With vdW-DF3-opt1, we obtain for CaMgS2O8 (space group P-3m1) an average volume per atom of 12 Å³/atom.

With BEEF-vdW, we obtain for Rb2CrF5 (space group P4/mmm) a largest local spin magnetic moment μ_spin of 2.779 μ_B.

With DFT-r2SCAN, we obtain for Hf2Ru (space group I4/mmm) an a-axis lattice constant of 3.244 angstrom, a c lattice constant of 10.47 angstrom, a volumetric mass density of 13.80 g/cm^3, an average nearest-neighbor distance of 2.793 angstrom and a mean interatomic distance between hafnium and its 14 nearest neighbouring atoms of 3.091 angstrom.

With optPBE-vdW, we obtain for Bi2 O6 Zn1 (space group P-31m) an electronic density of states near the Fermi level (within about 0.2 eV) of 0.298 states/eV per atom.

With PET-OMAD-S (machine-learned potential), we obtain for Bi3 In3 S5 Se3 (space group P1) a formation energy from the elements of -0.4 eV atom⁻¹.

With SevenNet-0 (machine-learned potential), we obtain for Li_Ta in D022 tantalum trialuminide (1 in every 9 substituted) an energy of substitution of 0.6 eV.

Calculations on the (100) facet of Al2 Ga1 In2 Sb5 (space group I-4m2) (6.7 Å thick layer) with DFT-HSE06 yield a theoretical lowest direct band-gap energy E_dir of 0.918 eV.

Calculations on Mg1 Mo1 N2 (space group P63/mmc) with DD-RSH-CAM yield a theoretical largest gap near EF of 1.272 eV and a theoretical E_gap (HOMO-LUMO) of 1.272 eV.